Calculated properties

GdVF6 in Fm-3m, No. 225 | r2SCAN+U | effective density of valence states at 300 K: 1.4e+21 per cm³ | distance to the next valence band of its spin: 0.00 eV
CaZrAl4 in F-43m, No. 216 | DFT-r2SCAN | permittivity at 633 nm (ε1): 17 | permittivity at 633 nm (ε2): 37
GdSbSe in P4/nmm, No. 129, 155Gd Mössbauer spectroscopy | r2SCAN+rVV10 | isomer shift against a source in SmPd3 (Gd): 0.64 mm/s | quadrupole coupling (Gd): -0.72 mm/s | field gradient Vzz (Gd): -1.63 ×10²¹ V/m² | field gradient's asymmetry (Gd): 0.04
ScVPd14 in P4/mmm, No. 123 | DFT-r2SCAN | site moments (V): 1.63 μB
pyrochlore Lu2Rh2O7 | DFT-r2SCAN | volume: 11.4 Å³/atom
BaHgPaBr6 in P-31c, No. 163 | r2SCAN+rVV10 | electron density of states mass: 15 m_e | effective density of conduction states at 300 K: 1.5e+21 per cm³ | distance to the next conduction band of its spin: 0.00 eV | distance to the conduction bottom of the other spin: 0.45 eV | hole density of states mass: 14 m_e | effective density of valence states at 300 K: 1.3e+21 per cm³
CuFe2Ti3(PO4)6 in P1, No. 1 | r2SCAN+U | electrons per atom (filled shells, P 3p): 1.0 | band centre from the valence band top (filled shells, P 3p): -6.84 eV | electrons per atom (filled shells, O 2p): 5.0 | band centre from the valence band top (filled shells, O 2p): -4.63 eV
Mg3N2 in P63/mmc, No. 194 | DFT-r2SCAN | distance to the next valence band: 0.00 eV
Sr2RhTiO6 in C2/m, No. 12 | DFT-r2SCAN | field gradient Vzz (Sr): -0.86 ×10²¹ V/m² | field gradient's asymmetry (Sr): 0.53 | quadrupole coupling size (Sr): 6.31 MHz | highest NQR line (Sr): 1.03 MHz | field gradient Vzz (Ti): 0.14 ×10²¹ V/m² | field gradient's asymmetry (Ti): 0.55
Ca4AuAl in P21/m, No. 11 | DFT-r2SCAN | mean Bader charge (Ca): 1.24 e | mean Bader charge (Au): -2.33 e | mean Bader charge (Al): -2.62 e
Cs8H3Br4Cl in R-3m, No. 166 | r2SCAN+rVV10 | electrons per atom (filled shells, Cl 3p): 5.8 | band centre from the valence band top (filled shells, Cl 3p): -2.64 eV
Rb2NpI2Br4 in C2/m | r2SCAN+rVV10 | volume: 38.5 Å³/atom